lead palladium oxide [Imma] by r²SCAN -> L* value 65, color coordinate a* -1, CIELAB yellow-blue coordinate b* -2, chroma in the CIE L*a*b* colour space 2
BaCaCuF₆ [Imma] by r2SCAN+U -> magnitude of the Ca quadrupole coupling constant 3.38 MHz, highest-frequency Ca NQR line 0.656 MHz, Cu-site Vzz -26.3 ×10²¹ V/m², quadrupole asymmetry parameter for copper 0.01, magnitude of the Cu quadrupole coupling constant 140 MHz, highest-frequency Cu NQR line 69.9 MHz
X2-erbium oxyorthosilicate [C2/c] by r²SCAN -> E_f -3.7 eV per atom
NiICl [C2/m] by r2SCAN+U+rVV10 -> density of states effective mass of holes 3.1 m_0, 300 K effective density of valence-band states NV 1.4e+20 per cm³, VB1–VB2 splitting in the spin channel of the VBM 0.17 eV